alpha-GaN, Na dopant on a Ga site, charge -1, spin 1/2, about Cs symmetry, nucleus: Ga with 4 N at 1.93 to 1.94 Å, 1.94 Å from the atom with the most spin, mean of 2 alike by r2SCAN on HSE06 geometries → ⁶⁹Ga quadrupole coupling constant 13.3 MHz, Voronoi spin population of the atom -0.007 electrons
monoclinic Ga2O3, defect pair of the H interstitial and a Ga vacancy, charge -1, spin 1/2, on the Ga site with 4 O at a mean 1.84 Å, about Cs symmetry, nucleus: Ga with 6 O at 1.95 to 2.05 Å, part of the defect, 3.66 Å from the atom with the most spin by PBEsol on HSE06 geometries → ⁶⁹Ga quadrupole coupling constant 18.0 MHz, Voronoi spin population of the atom -0.001 electrons